1. 4H-SiC (P63mc), interstitial C, 4H polytype, charge +1, spin 1/2, about C1 symmetry, nucleus: C with 4 Si at 1.84 to 1.89 Å, 2.79 Å from the atom with the most spin: HSE ¹³C Fermi contact term a 21.4 MHz, axial component b of the carbon-13 hyperfine tensor (A∥ = a + 2b) 3.72 MHz, Voronoi spin population of the atom 0.036 electrons, integrated s spin density inside the atomic PAW sphere 0.003 electrons, PAW-sphere p spin population of the atom 0.018 electrons